Calculated properties

Formula, Space group, Functional, Mean atomic volume [Å3/atom]
LaYInAl, Imm2, DFT-HSE06, 27.1